Simulation summary

Task: estimate the HSE06@PBE result for ordered Cd0.5Zn0.5S (space group R3m) (+1.12% [11-20]/[1-100] shear strain).
Answer: theoretical E_gap 2.2 eV

Q: What does DFT (PBEsol) give for Mn3Co3GaGe (space group P4mm)?
A: The total magnetic moment per atom is 1.2 μ_B/atom.